rev-vdW-DF2 gives Al(N(CH3)2)2 adsorbed on Al-terminated D023-ZrAl3(110) a shortest bond from adsorbate Al to surface Zr of 2.68 Å, a shortest bond from adsorbate Al to surface Al of 2.79 Å, a shortest bond from adsorbate N to surface Al of 2.12 Å, a Al-N bond length within the adsorbate of 1.95 Å and a C-N bond length within the adsorbate of 1.48 Å.